Simulation summary

compound & space group & method & remark & formation energy [eV/atom] \\
\hline
Al$_6$Ir$_5$Pt & Cmmm & MS0 & doubtful: it includes the strain energy of another functional's geometry & -1.01 \\
InCo$_2$Fe$_2$ & R-3m & DFT (PBEsol) & - & 0.08 \\
Al$_2$Ni$_3$Y & Cmmm & DFT (PBEsol) & - & -0.59 \\
HgSnSTe & P4/mmm & r2SCAN meta-GGA & - & -0.12 \\
tetragonal Cr$_2$B & - & DFT (PBEsol) & - & -0.42 \\
TiRb$_2$Br$_4$I$_2$ & C2/m & PET-OMat-S (machine-learned potential) & - & -1.49 \\
GaRh$_8$ & I4/mmm & optPBE-vdW & doubtful: it includes the strain energy of another functional's geometry & -0.08 \\
TbNaO$_2$ & I4$_1$/amd & DFT (PBEsol) & - & -2.82 \\
InSn$_2$AgTe$_4$ & P2/m & DFT (PBEsol) & - & -0.22 \\
TlGeS$_3$ & P-31m & DFT-LDA & - & -0.28 \\
SnTa & F-43m & HSE06 hybrid DFT & - & 1.67 \\
Sn$_2$ZrHfS$_4$Se$_4$ & C2/m & rev-vdW-DF2 & - & -0.93 \\
Al$_3$Cu$_5$Ir$_4$ & P3m1 & DFT (PBEsol) & - & -0.22 \\
Pt$_4$CoFe$_3$ & C2/m & DFT (PBEsol) & - & -0.18 \\
TaHf6 & I4/mmm & r2SCAN+SOC & - & 0.13 \\
NiCoTa$_4$ & Cccm & r2SCAN meta-GGA & - & -0.21 \\